- MgCdZn$_{2}$S$_{4}$ (magnesium cadmium zinc sulfide) in P3m1, #156: GGA-PBEsol electron effective mass 0.17 mₑ
- HfBiCl, sheet, +1% biaxial strain in its plane: GGA-PBE average nearest-neighbour interatomic distance 2.795 angstrom, out-of-plane distance between the outermost atoms 4.205 angstrom, shortest bond length from Hf to its first coordination sphere 2.620 angstrom, maximum distance from Hf to its first-shell neighbors 2.620 angstrom
- Si$_{3}$C in P-4m2, #115, +2.4% (001) biaxial strain: SevenNet-0 (machine-learned potential) (remark: doubtful: it relaxed to a cell whose proportions differ from the given one's by over 8%; without LO-TO splitting) ω$_{max}$(Γ) 591 cm⁻¹
- TiGeSi in Fdd2, #43: r2SCAN meta-GGA enthalpy of formation -0.44 eV atom⁻¹